{"compound": "Ti3Ni4Ga2", "space_group": "P-3m1", "method": "r2SCAN meta-GGA", "unscreened plasma energy of free electrons [eV]": 2.12, "least unscreened plasma energy over polarisations [eV]": 2.00, "lowest plasmon [eV]": 15.74, "sunlight absorbed by an opaque piece [%]": 45, "daylight through a 10 nm film [%]": 21, "width of hyperbolic range [eV]": 0.00}